Calculated properties

Within HSE, the (Va_Cu + Cl_O) complex in cuprite copper(I) oxide is found to have a net spin moment (charge 0) of 0 μB and a net spin moment (charge -1) of 1 μB.

Within r2SCAN+U, the SrMnSe2O8(2-1-112) surface (space group R-3) (2 O (out of SrMnSe2O8) termination above SrMnSe2O6 (out of SrMnSe2O8) and SrMnSe2O8) is found to have a computed gap at face of 2.50 eV.